First-principles data

formula & symmetry & system & method & result & observed \\
\hline
NiGaAl & F-43m & - & DFT-PBEsol & D_calc 5.84 g/cc; energy relative to competing phases 77 meV atom⁻¹; density of states at the Fermi level 0.42 per eV per atom & - \\
Ag2CdSnS4 & Pm & - & r²SCAN+rVV10 & E_form -0.37 eV atom⁻¹ & Ag2CdSnS4 (phase not stated): formation enthalpy -383.3 kJ/mol (298 K) \\
Nb3Ni3Ga2 & Cmcm & (001) surface, no spin & DFT (r2SCAN) & E_surf 2.09 J/m² & - \\
TmCuGa3 & I4mm & (112) surface plane & RPBE & DFT (RPBE) adsorption energy for N* -0.21 eV & - \\
Ca3EuO4 & R-3m & - & r²SCAN+rVV10 & incompressibility 116 GPa & - \\
ordered Mg0.5Hg0.5Te & R3m & beryllium interstitial & the study of a defect (r²SCAN+rVV10, against HSE06's band edges) & E_form (mid-gap Fermi level, growth conditions favoring the defect) 1.27 eV; interstitial formation energy at mid-gap (elemental reference) 0.67 eV & - \\
211 MAX phase chromium aluminium carbide & - & ISPIN = 1 & DFT (r2SCAN) & cell volume per atom 10.9 Å3/atom & - \\
B2 FeCo & - & double counting: fixed, kelvin: 600 & r²SCAN+DMFT at 600 K with a fixed double counting & magnetic-ion share of the DMFT DOS at the gap edge where that share is smaller (0 if gapless or if a wide band sets the gap) 0.00 % & - \\